Task: estimate the r2SCAN+rVV10 shifted to the HSE06 gap result for C13H9N3O4Se (No. 2).
Answer: n∞ 1.94, ε_inf 3.76, real part of the complex refractive index at 589 nm 2.05, birefringence in the long-wavelength limit 0.643, birefringence (λ = 589 nm) 0.784 and Vd 10